Ga2O3 (C2/m), slip by [010] on (100), between atomic planes 1.82 Å apart, axes b < c < a by r2SCAN meta-GGA (remark: not checked against measurements) -> unstable stacking fault energy (also relaxed sideways) 1249 mJ/m², fraction of the slip at the energy's maximum (also relaxed sideways) 0.5
MoI4(g) + 6 SiH3Cl(g) → MoSi2(s) + SiI4(g) + 3 SiCl2(g) + 9 H2(g) by ωB97M-V with measured sublimation enthalpies and rev-vdW-DF2's formation energy of the solid (remark: this method missed its lab check) -> reaction enthalpy at 298 K -0.43 eV
Si36O75H6 model of amorphous SiO2 with a 1:6 OH-to-Si ratio, reaction Si-OH + NH3 → Si-NH2 + H2O of one molecule with one Si-OH bond, minimum from a search over such bonds by r2SCAN+rVV10 (remark: barely checked against measurements; the glass is a bond-switching model; probably about 0.2 eV too low, to judge by coupled cluster on molecules) -> transition-state energy (relative to the free gas and the empty glass) 0.81 eV
OH-terminated amorphous HfO2 (6.7 nm⁻² initially) after OH-to-Br exchange of 5.0 nm⁻², removal of one surface atom as HfBr4(g), 1.20 nm² surface cell by HSE06//r2SCAN+rVV10 (remark: not checked against measurements; a rebuilt layer, which a real surface needn't reach; an upper bound; one patch of a glass that a learned potential made) -> removal energy (at the easiest site found, with any ligands taken from the surface) 5.63 eV